Calculated properties

Q: What does DFT-HSE06 give for Zn on B's site in BN [F-43m] (charge 0, spin 1/2, about C3v symmetry, nucleus: B with 4 N at 1.53 to 1.57 Å, 1.53 Å from the atom with the most spin, mean of 3 alike) (remark: in a test radical the isotropic part was over 25% off the all-electron value)?
A: The isotropic ¹¹B hyperfine coupling constant is -15.9 MHz and the dipolar hyperfine coupling T of ¹¹B (A∥ = a_iso + 2T) is 1.56 MHz.

Q: What does r²SCAN on HSE06 geometries give for arsenic substituting for silicon paired with boron substituting for carbon in 4H-SiC (4H polytype, charge +1, spin 1/2, on the quasi-cubic site of C and the quasi-cubic site of Si, about C1 symmetry, nucleus: B with 3 Si at 1.93 to 2.00 Å and 1 As at 1.94 Å, part of the defect and with the most spin) (remark: probably depends on the cell's size; in a test radical the isotropic part was over 25% off the all-electron value)?
A: The isotropic ¹¹B hyperfine coupling constant is 27.5 MHz and the dipolar hyperfine coupling T of ¹¹B (A∥ = a_iso + 2T) is 18.4 MHz.

Task: estimate the DFT-HSE06 result for a substitutional boron impurity paired with a substitutional sulfur impurity in cubic C [Fd-3m] (charge 0, spin 1/2, about Cs symmetry, nucleus: B with 3 C at 1.55 to 1.56 Å and 1 S at 1.72 Å, part of the defect, 1.72 Å from the atom with the most spin) (remark: in a test radical the isotropic part was over 25% off the all-electron value).
Answer: isotropic ¹¹B hyperfine coupling constant -6.71 MHz and dipolar hyperfine coupling T of ¹¹B (A∥ = a_iso + 2T) 0.87 MHz

Q: What does DFT-HSE06 give for boron substituting for gallium paired with a vacancy on the arsenic sublattice in zincblende GaAs [F-43m] (charge 0, spin 1/2, about Cs symmetry, nucleus: B with 3 As at 2.06 to 2.07 Å, part of the defect and with the most spin) (remark: this charge is never the stable one; in a test radical the isotropic part was over 25% off the all-electron value)?
A: The isotropic ¹¹B hyperfine coupling constant is 122 MHz and the dipolar hyperfine coupling T of ¹¹B (A∥ = a_iso + 2T) is 31.1 MHz.